Calculated properties

According to r2SCAN meta-GGA, Co4Pt2TiNiAl8 (Imm2) has a density of electronic states g(E) within roughly 0.4 eV on either side of the Fermi level of 0.478 states/eV per atom. According to vdW-DF, a sheet of GeBiSbS4 (+4% uniaxial strain in its plane, at right angles to a shortest lattice vector) has a calculated electronic band gap of 0.00 eV. According to DFT (PBE), La2FeTl10 (I4/mmm) has an enthalpy of formation of 0.05 eV per atom. At the r2SCAN meta-GGA level, CdAlInTe4 (I-4) (remark: doubtful) shows an electron effective mass of 0.50 m_0.